Computed values

- Ge8SiC in Imm2, neutral vacancy on the Ge sublattice (V_Ge) (site 7 of 8), 50 atoms per supercell: PBEsol DOS near E_F (about ±0.4 eV) 0.142 states/eV per atom
- Bi3Ag4Ba2Sb in P-4m2, neutral vacancy on the Ba sublattice (V_Ba), 30 atoms per supercell: PBEsol DOS near E_F (about ±0.4 eV) 0.400 states/eV per atom
- Al3CuAg in I4mm, neutral vacancy on the Cu sublattice (V_Cu), 45 atoms per supercell: r2SCAN (remark: doubtful) DOS near E_F (about ±0.4 eV) 0.328 states/eV per atom
- Ir2Ti2La in I4/mmm, neutral Ti interstitial (Ti_i), 25 atoms per supercell: PBEsol DOS near E_F (about ±0.4 eV) 0.816 states/eV per atom
- Ga6Y2La in P-31m, neutral vacancy on the Ga sublattice (V_Ga), 27 atoms per supercell: PBEsol DOS near E_F (about ±0.4 eV) 0.579 states/eV per atom
- Mg2FeCu7In2 in Pm, far pair: r2SCAN DOS near E_F (about ±0.4 eV) 0.424 states/eV per atom, spin polarization around the Fermi energy -8.33 %, net spin magnetic moment per cell 5.762 μ_B, largest local spin magnetic moment μ_spin 2.951 μ_B, pairwise interaction energy ΔE_int (positive = repulsive) 0.065 eV
- Al3MoSc4 in I4/mmm: HSE06 DOS near E_F (about ±0.4 eV) 0.402 states/eV per atom
- Cu4RhMg5 in P4/mmm: PBEsol DOS near E_F (about ±0.4 eV) 0.316 states/eV per atom
- Ba2CuO2ClBr in Fmm2: PBEsol (remark: doubtful: it relaxed to a cell whose proportions differ from the given one's by over 8%) DOS near E_F (about ±0.4 eV) 0.189 states/eV per atom
- V3C2Si in P63/mmc: r2SCAN+SOC DOS near E_F (about ±0.4 eV) 0.665 states/eV per atom
- TaHf4Se10 in P-1, Ti replacing Hf (Ti_Hf) (site 1 of 2), 1/8 substitution: SCAN+rVV10 DOS near E_F (about ±0.4 eV) 0.302 states/eV per atom
- SnTa3 in P4/mmm, neutral Sn antisite on the Ta site (Sn_Ta) (site 2 of 2), 32 atoms per supercell: r2SCAN DOS near E_F (about ±0.4 eV) 0.584 states/eV per atom
- Ta2AuAl in Immm, Cu substituting for Au, 1 in 9: HSE06 DOS near E_F (about ±0.4 eV) 0.439 states/eV per atom
- Ge4Bi3InTe10 in Pm: rVV10 DOS near E_F (about ±0.4 eV) 0.263 states/eV per atom
- NbTaTi2C3 in R3m, neutral Ti antisite on the Ta site (Ti_Ta), 28 atoms per supercell: r2SCAN+SOC DOS near E_F (about ±0.4 eV) 0.529 states/eV per atom
- MgCuSnS4 in Imma, neutral S-on-Cu antisite, 28-atom cell: PBEsol DOS near E_F (about ±0.4 eV) 0.428 states/eV per atom